With r2SCAN, we obtain for the (100) surface of Zr5N2 (C2/c) (remark: on the first side of (100), next to Zr) a r2SCAN energy of H2O fragments coadsorbed on neighboring sites of -3.82 eV.
With PBEsol, we obtain for hafnium vanadium boride (HfVB4) (P6/mmm) an atomic volume of 8.7 A^3/atom.